At the r²SCAN level, a sheet of ordered ZrS0.5SeTe0.5 (in-plane εxx = εyy = +1%) (remark: doubtful) shows a VBM depth below vacuum of 5.19 eV.